Computed values

InPdCa (P31m, trigonal), Au_Pd center (next to 3 Ca and 6 In), sublattice concentration 1/9; r2SCAN meta-GGA; substitution energy 0.20 eV
V₅S₈ (pentavanadium octasulfide) (C2/m, monoclinic), Sc_V center (site 1 of 3), sublattice concentration 1/10; optPBE-vdW (remark: doubtful: it includes the strain energy of another functional's geometry); substitution energy -2.05 eV